| formula | space group | case | theory | remark | result |
|---|---|---|---|---|---|
| 4H-SiC | P63mc | Mg on Si's site next to O on C's site, 4H polytype, charge -1, spin 1/2, on the hexagonal site of C and the quasi-cubic site of Si, about Cs symmetry, nucleus: Si with 4 C at 1.89 to 1.90 Å, 2.7 Å from the atom with the most spin | HSE06 hybrid DFT | - | net spin on the atom (in its Voronoi cell) 0.060 electrons; net s spin on the atom (in its PAW sphere) 0.004 electrons; net p spin on the atom (in its PAW sphere) 0.003 electrons; net d spin on the atom (in its PAW sphere) 0.015 electrons |
| CuAl₂ (copper dialuminide) | I4/mcm | randomly distributed Ag_Al substitutional defects, 6.2 defects per 100 lattice sites, i.e. 9% of the Al sublattice, static lattice, directionally averaged | LDA + Kubo-Greenwood on PBEsol geometries | - | residual resistivity 16.4 μΩ cm; residual resistivity per defect concentration 2.6 μΩ cm per % of sites |
| monoclinic zirconia | P2₁/c | Al_Zr-N_O complex, net charge +3, electron spin 1/2, host O site with 3 bonds to Zr averaging 2.09 Å, symmetry close to C1 | r2SCAN on HSE06 geometries | - | net spin on all the Al atoms 0.01 electrons; net spin on all the N atoms 0.55 electrons; net spin on all the O atoms 0.40 electrons; net spin on all the Zr atoms 0.04 electrons |
| gaseous TiCl3(NHtBu) | - | name: (tert-butylamido)trichlorotitanium | binary-encounter-Bethe (BEB) theory on G0W0 levels//ωB97X-D3(BJ) | not checked against measurements | electron-impact ionization rate coefficient (Maxwellian electrons, kT = 2 eV) 4.7e-16 m³/s; electron-impact ionization rate coefficient (Maxwellian electrons, kT = 3 eV) 4.6e-15 m³/s; electron-impact ionization rate coefficient (Maxwellian electrons, kT = 5 eV) 3.4e-14 m³/s; electron-impact ionization rate coefficient (Maxwellian electrons, kT = 10 eV) 1.9e-13 m³/s |
| wet acid-etch step in which aqueous H₃O⁺ hydrolyses the Si-O bond of Si(CH₂CH₂CF₃)(CH₃)₂-OSiH₃ (silylated oxide or low-k film cluster model) | - | 3 additional explicit water molecules, 1 M etchant, associative mechanism | ωB97M-V/SMD//B3LYP-D4 | this method missed its lab check; probably too high, as the hydronium must stay beside the bond | electronic energy of the reactant complex relative to the separated reactants -32.4 kJ/mol; electronic energy of the first transition state relative to the separated reactants (Si-O forms and H transfer) 31.1 kJ/mol; electronic energy of the intermediate relative to the separated reactants (adduct) 26.1 kJ/mol; electronic energy of the second transition state relative to the separated reactants (Si-O breaks) 27.7 kJ/mol; electronic energy of the product complex relative to the separated reactants -16.5 kJ/mol |
| substrate-free ZrO₂ film 6 cation layers thick, cut parallel to the (1̄11) plane of the monoclinic P21/c crystal | - | with 2 H2O taken up on each face, doped with 1 Ge for Zr per 44 Å² cell, dopants in the outermost cation layer | one-shot HSE06 on r2SCAN+rVV10 orbitals and geometries | not checked against measurements; sensitive to the arrangement of H; the k-mesh can miss a band edge | ionisation energy (face near the dopants) 6.92 eV; ionisation energy (far face) 7.35 eV; electron affinity (face near the dopants) 1.49 eV; electron affinity (far face) 1.92 eV; calculated band gap (counting any surface states) 5.43 eV |
| a-InGaZnO (In:Ga:Zn = 1:3:6) | - | Zn atom (bonded to 5 O; 2.69 Å from the defect) at an O vacancy holding two H (charge +2; as one H on metal and a hydroxyl; the missing O was bonded to 3 In and 1 Zn; nearest metals In at 2.2 Å, In at 2.4 Å, Zn at 2.5 Å, In at 3.1 Å and In at 3.2 Å) | HSE06 on r2SCAN geometries | such values missed their lab check; a learned potential made the glass | quadrupole coupling C_Q of ⁶⁷Zn 17.5 MHz |
| clean (2×2) adatom-reconstructed Si(111) surface, with rest atoms, after uptake of 3.9 I atoms/nm² | - | reaction 1/2 I2(g) → I(surface), lateral cell area of 1.53 nm² | r2SCAN+rVV10 | this method missed its lab check on metals; a rebuilt layer, which a real surface needn't reach | mean reaction energy (from zero up to this coverage) -2.03 eV; mean reaction energy (from 2.6 per nm² up to this coverage) -1.92 eV |
| the aqueous cleavage of the In-N bond of In(OH)2(H2O)-NHIn(OH)2(H2O) (a cluster model of InN) by HF | - | 3 further explicit waters, etchant at 1 mol/L, a path on which the metal first binds the new group | PBE0-D3(BJ)/SMD//B3LYP-D4 | this method missed its lab check; the metal has fewer neighbors than in many solids, so may react far more easily than its film; the metal may hold too few waters; ωB97M-V's barriers on metals are below measured ones; forms with a further bridge, which can be much lower, were left out | Gibbs energy barrier at 25 °C (largest rise from the reactants or any minimum reached first) 52.7 kJ/mol; log10 of the Eyring rate per bond in s⁻¹ (25 °C, 1 mol/L of etchant) 3.6 |
| missing O atom near the interface of a HfSiO₄ film on Si(001) | - | 7.1 Å into the amorphous HfSiO4 from interface 1, the upper (001) face of Si against HfSiO4, at a site bonded to 2 Hf + 1 Si, Fermi level at the VBM of Si, against O2 molecules | HISS | one site in one model; a nearby site is lower; a lower state of another sort isn't counted; not converged with the cell's size; a lower structure may be missing; not checked against measurements | formation energy (charge +2) 4.10 eV |
| reaction HCl* → Cl* + H* on Si-terminated MnP-type RhSi(011) (axes b < a < c) precovered with 15.2 F per nm² | - | simulation cell of 1.58 nm² in the surface plane | optB88-vdW//rev-vdW-DF2 | the same calculation in rev-vdW-DF2 missed its lab check on clean surfaces' barriers; the surface itself rearranges; the layer rearranges into a lower form than its reference; an adsorbed state may be short-lived; the layer has a lower arrangement that the search missed; may include a further rebuilding of the surface; the layer is metastable; only an estimate, as no saddle converged; a reactant or product has no intact minimum | reverse activation barrier from the separately adsorbed products 0.78 eV |
| N₂H₄* dissociation to 2 NH₂* on the Mo(321) surface covered with 3.6 N(CH₃)₂ per nm² | - | simulation cell of 1.11 nm² in the surface plane | optB88-vdW//rev-vdW-DF2 | the same calculation in rev-vdW-DF2 missed its lab check on clean surfaces' barriers; any barrier to entering the layer is left out | energy of the transition state relative to the gas-phase reactant -0.82 eV |
| gaseous WI2 | - | name: tungsten diiodide | binary-encounter-Bethe (BEB) theory on G0W0 levels//ωB97X-D3(BJ) | not checked against measurements | total electron-impact ionization cross section at 50 eV 17.5 Å²; total electron-impact ionization cross section at 70 eV 17.2 Å²; total electron-impact ionization cross section at 100 eV 15.7 Å²; total electron-impact ionization cross section at 200 eV 11.5 Å²; total electron-impact ionization cross section at 500 eV 6.39 Å²; total electron-impact ionization cross section at 1000 eV 3.78 Å² |
| V_O near the SiO₂/GaN interface on the polar faces of GaN | - | 3.0 Å into the amorphous SiO2 from interface 1, the Ga face, (0001), of GaN against SiO2, total charge +1, reaction: Si-H-Si → Si-Si + H on a nearby anion | HISS + transition-state theory with a kT/h prefactor | one path at one site in one model; not checked against measurements | log10 of the zero-point-corrected forward rate per second (at 125 °C) -17.7; log10 of the zero-point-corrected forward rate per second (at 400 °C) -5.0 |
| free-standing GeO₂ in the rutile structure (P42/mnm, (101) slab, thickness = 6 cation layers) | - | 2×1 surface supercell (46 Å²), each surface carrying 2 additional O as peroxo species | one-shot HSE06 on r2SCAN+rVV10 orbitals and geometries | not checked against measurements | surface energy (mean of both faces, relative to the crystal and free O2 at 0 K) 2.10 J/m2; energy relative to the bulk rutile (P42/mnm) phase and free O2 at 0 K 506.8 meV per cation; energy change from the bare film (per O added as a peroxide, taking up O2, negative if favorable) 0.725 eV; change in ionisation energy from the bare film (from the bulk band edge, mean of both faces) 1.33 eV |
| amorphous indium-zinc oxide (1:2 In:Zn) | - | Zn atom (neighbours O at 1.98, 2.00 and 2.02 Å; H at 1.62 Å; nearest metal Zn at 2.80 Å; 1.62 Å from the defect) at an O vacancy holding two H (charge 0; as two H on metals; the missing O was bonded to 1 In and 3 Zn; nearest metals Zn at 1.8 Å, In at 1.8 Å, Zn at 2.2 Å, Zn at 2.7 Å and In at 3.2 Å) | r2SCAN ΔSCF | not checked against measurements; a learned potential made the glass | core-level Zn 2p binding-energy shift (relative to its element's mean in the defect-free film) 0.14 eV |
| a-InGaZnO₄ | - | reaction Zn-O + CH3OH → Zn-OCH3 + H-O of one molecule with one Zn-O bond, one 2.05 Å bond, chosen for its low-lying saddle point, between the attacked Zn (bonded to 4 O) and the leaving O (bonded to 2 Ga and 2 Zn, at 99°, 113° and 126° to the bond) | PBE0-D3(BJ) on r2SCAN+rVV10 geometries | the same calculation in r2SCAN+rVV10 missed its lab check on reaction energies; a learned potential made the glass; other bonds change too; the search is unsure in glasses with a metal; the molecule falls apart with no barrier | reaction energy (from the free gas and the empty glass, negative if favourable) 0.73 eV |
| InAl3As4 | P-43m | Ir on Al's site, an ordered alloy, with the pure elements as reservoirs | HSE06 hybrid DFT | a hybrid suits this metal reservoir poorly; not checked against measurements | formation energy with Fermi level at valence band top (charge -2) 5.96 eV |
| perovskite BaZrO3 with 1 Sc for Zr and 1 F for O in 8 formula units | - | lowest arrangement found, stress-free, space group Pm, pseudocubic axes a ≤ b ≤ c | DFT (PBEsol) | the same calculation in PBEsol on the r2SCAN+rVV10 structure missed its lab check; its symmetry isn't settled | optical permittivity along a 4.84; optical permittivity along b 4.75; optical permittivity along c 4.89 |
| zinc-blende gallium antimonide | F4̄3m | Si_Sb-Te_Sb complex, charge 0, Cs symmetry, atom: the defect's Si, with 4 Ga as neighbours | r2SCAN meta-GGA | - | on-site force constant (stiffest axis, with all other atoms held) 11.1 eV/Å²; on-site force constant (middle axis, with all other atoms held) 11.0 eV/Å²; on-site force constant (softest axis, with all other atoms held) 10.0 eV/Å² |
| amorphous Ga-Zn oxide (Ga:Zn = 1:1) | - | O atom (neighbours Ga at 1.86 Å (which has 3 O), Ga at 1.89 Å (4 O), Zn at 1.99 Å (4 O); H at 2.16 Å; 2.16 Å from the defect) at an O vacancy with one H 3.9 Å away (charge -1; as H on metal; the missing O was bonded to 3 Ga; the metals nearest to the vacant site are Ga at 1.3 Å, Ga at 1.5 Å, Zn at 1.8 Å, Zn at 3.2 Å and Zn at 3.3 Å) | r2SCAN ΔSCF | not checked against measurements; a learned potential made the glass; metals trap two of the electrons; without the cell's charged background, about 0.2 eV higher per unit of positive charge | core-level O 1s binding-energy shift (relative to its element's mean in the defect-free film) -0.24 eV |
| ferroelectric Pca2_1 HfO₂(001) film sandwiched between W(110) electrodes under short-circuit conditions | - | 8 cation planes thick, bcc W strained to fit the film, abrupt single-domain model, polarization counted from cubic fluorite, with 1/2 O added and 1/2 H added for each outermost cation at its top interface, polarized away from the top interface | r2SCAN+rVV10 | not checked against measurements | out-of-plane electric field in the film (negative if it opposes the polarization) 1.8 MV/cm |
| surface decomposition of PH₃* to PH₂* + H* on the Si termination of Mo₅Si₃(110) | - | - | rev-vdW-DF2 | this method missed its lab check | activation barrier from the adsorbed reactant 0.03 eV; energy of the transition state relative to the gas-phase reactant -1.37 eV |
| HfZrO₄ (HZO) | Pc | Al_Hf-Hᵢ complex, polar orthorhombic polymorph, (001) planes occupied alternately by hafnium and zirconium, defect with net charge -1, electron spin 1/2 and symmetry close to C1 | DD-PBE0 on HSE06 geometries | this charge is never the stable one | net spin on all the Al atoms 0.00 electrons; net spin on all the H atoms 0.00 electrons; net spin on all the Hf atoms 0.11 electrons; net spin on all the O atoms 0.29 electrons; net spin on all the Zr atoms 0.59 electrons |
| Si dangling bond (backed by three Si) with added Cl near the interface of SiO2 on Si0.75Ge0.25(001) strained to Si | - | at a depth of 0.8 Å in the Si₀.₇₅Ge₀.₂₅ from interface 2 | HISS | one site in one model; the site was built around H, so may be tight; a lower structure may be missing; not checked against measurements | passivation reaction energy (negative if exothermic) exchanging atoms with Cl2 molecules (Fermi level at mid-gap of Si0.75Ge0.25) -2.14 eV; passivation reaction energy (negative if exothermic) from HCl, releasing 1/2 H2 (Fermi level at mid-gap of Si0.75Ge0.25) -1.12 eV |
| diamond-cubic germanium | Fd3̄m | vanadium interstitial defect, at the measured lattice, charge +2, spin 3/2, about Td symmetry, nucleus: Ge with 4 Ge at 2.44 to 2.52 Å and 1 V at 2.58 Å, 2.58 Å from the atom with the most spin, mean of 4 alike | r2SCAN on HSE06 geometries | - | net spin on the atom (in its Voronoi cell) 0.008 electrons |
| *POF₃ → *PF₂O + *F over Rh(100) | - | - | rev-vdW-DF2 | - | P-F distance in the transition state (breaking bond) 2.00 Å; magnitude of the transition state's imaginary frequency (rigid slab) 210 cm-1; net Bader charge on the adsorbate in the transition state -0.87 e; zero-point correction to the forward barrier -0.03 eV |
| Ti (titanium) | P6₃/mmc | free-standing [21̄1̄0] NW (diameter 0.61 nm), 5 atoms per unit cell, T = 300 K, transport along the wire axis | RPBE on rescaled r2SCAN geometries | not checked against measurements; partly reconstructed from the ideal cut | ballistic conductance 3.63 G₀; ballistic conductance per cross-sectional area 0.933 ×10¹⁵ S/m²; ratio to the bulk's ballistic conductance per area 1.50; ratio to the bulk's conductivity (at the same constant relaxation time) 1.34; share of the ballistic conductance in the majority spin channel 59 % |
| the Si adatom on Si/W-terminated C11b WSi2(103) | - | ideal cut | r2SCAN meta-GGA | this method missed its lab check on pure metals' adatoms; this ideal face wouldn't be stable in equilibrium | migration barrier (along [010]) 0.37 eV; migration barrier counted from the lowest metastable state on its path (along [010]) 0.10 eV; migration barrier (across [010]) 0.89 eV; migration barrier counted from the lowest metastable state on its path (across [010]) 0.84 eV |
| amorphous gallium-zinc oxide (1:5 Ga:Zn) | - | Zn atom (bonded to 4 O at 1.91 to 2.23 Å), quenched sample no. 4, free of defects | LAK on r2SCAN geometries | such values missed their lab check; a learned potential made the glass | quadrupole coupling C_Q of ⁶⁷Zn 29.7 MHz |
| bixbyite indium oxide | Ia3̄ | Hf_In-Oᵢ complex, charge 0, spin 1/2, on the In site with 6 O at a mean 2.19 Å, about C1 symmetry, nucleus: O with 1 Hf at 2.01 Å, 1 O at 2.09 Å and 1 In at 2.10 Å, part of the defect and with the most spin | HSE06 hybrid DFT | this charge is never the stable one | principal ¹⁷O hyperfine value (smallest in size) 44.3 MHz; principal ¹⁷O hyperfine value (middle in size) 44.8 MHz; principal ¹⁷O hyperfine value (largest in size) -233 MHz; core-polarization part of the isotropic ¹⁷O hyperfine coupling 80.4 MHz |
| interstitial O near the interface of amorphous HfO2 on amorphous In2O3 | - | 2.5 Å into the amorphous HfO2 from interface 1, bonded to 2 Hf + 1 O at charge +2, bonded to 3 Hf at charge -2 | TASK | one site in one model; the defect moves or rebonds away from this site; the same calculation in HSE06 missed its lab check | effective correlation energy U (charge 0) 0.73 eV |